Computed values

1. amorphous SiO2 surface bearing 4.1 OH groups per nm², reaction O-H* + AlMe2(OiPr) → O-AlMe(OiPr)* + CH4 (AlMe2(OiPr) = isopropoxodimethylaluminium) at a full inhibitor layer of (dimethylamino)trimethylsilane (bound by SiMe3(NMe2) + H* → SiC3H9* + C2H7N; 2.8 per nm²), less one molecule per cell,, 1.45 nm² supercell: r2SCAN+rVV10 (remark: an unconfirmed saddle; one patch of a glass that a learned potential made; the slab has a lower form) TS bond length of the reacting H–C pair 1.55 Å, TS bond length of the reacting Al–O pair 1.89 Å, TS bond length of the reacting O–H pair 1.16 Å, TS bond length of the reacting Al–C pair 2.06 Å